Compound; Space group; Theory; Result
OsV6Ge; Pm-3, cubic; DFT-r2SCAN; "density 8.83 g/cm^3; E_compound − E_competing phases 27 meV/atom; atomization energy per atom 5.38 eV atom⁻¹; N(E_F) 0.74 per eV per atom"
Sn3Pt2PdHf3; P3m1, trigonal; r²SCAN+rVV10; "density 12.20 g/cm^3; E_compound − E_competing phases 1 meV/atom; atomization energy per atom 6.22 eV atom⁻¹"